Calculated properties

| Crystal | System | Theory | Remark | ¹⁷O quadrupole coupling constant (C_Q) [MHz] |
|---|---|---|---|---|
| amorphous InGaZnO4 of low density (5.24 g/cm³) | O atom (bonded to 1 In, 1 Ga and 1 Zn; 3.61 Å from the defect) at an O vacancy holding two H (charge 0; as two H on metals; the missing O was bonded to 2 In and 2 Zn; nearest metals Zn at 2.1 Å, In at 2.2 Å, Zn at 2.6 Å, In at 3.2 Å and Ga at 3.4 Å) | LAK on r²SCAN geometries | such values missed their lab check; a learned potential made the glass; includes a lasting rearrangement of the glass | 4.74 |